AgSn3Te4 (Pm-3m) / r2SCAN / mass density 6.72 g/cc / energy relative to the most stable decomposition products 40 meV/atom / cohesive energy of the solid 2.91 eV per atom / DOS at the Fermi level 0.43 per eV per atom